Calculated properties

At the optB88-vdW//rev-vdW-DF2 level, SiCl2F2(ads) → SiCl2F(ads) + F(ads) on HfSi(210) (Si termination, b < c < a setting) (remark: the same calculation in rev-vdW-DF2 missed its lab check; DFT didn't follow the whole path) shows an E_TS − E_IS, with the adsorbed reactant as initial state of 0.35 eV and an energy of the activated complex relative to the reactant in the gas phase of -0.28 eV.
At the rev-vdW-DF2 level, CH3NH2* → CH3* + NH2* on Al/Ru-terminated RuAl(110) (remark: this method missed its lab check) shows an E_TS − E_IS, with the adsorbed reactant as initial state of 2.08 eV and an energy of the activated complex relative to the reactant in the gas phase of 0.84 eV.
According to optB88-vdW//rev-vdW-DF2, the C2H6* → C2H5* + H* step on the (001) face of Al/Cu-terminated η2-CuAl, indexed with b < c < a (remark: the same calculation in rev-vdW-DF2 missed its lab check) has an E_TS − E_IS, with the adsorbed reactant as initial state of 1.36 eV and an energy of the activated complex relative to the reactant in the gas phase of 1.08 eV.
At the RPBE//rev-vdW-DF2 level, the reaction SiH3CH3* → CH3* + SiH3* on Si/Ti-terminated C54-TiSi2(131) (axes a < b < c) (remark: a lower path, on which other bonds change too, may exist) shows an E_TS − E_IS, with the adsorbed reactant as initial state of 1.29 eV and an energy of the activated complex relative to the reactant in the gas phase of 0.91 eV.